First-principles data

| crystal | case | method | Hirshfeld spin population on the C atom | Hirshfeld spin population on the O atom |
|---|---|---|---|---|
| gaseous CF3O | name: trifluoromethoxy radical | ωB97X-D3(BJ) | 0.04 | 0.88 |